First-principles data

[r2SCAN] orthorhombic Cr2 Mn1 Ti5 Zr4 in Amm2 (remark: doubtful: it includes the strain energy of another functional's geometry): alloy formation enthalpy from the P63/mmc parent compounds Zr2CrMn3 and Zr2CrTi3 = 25.38 meV/atom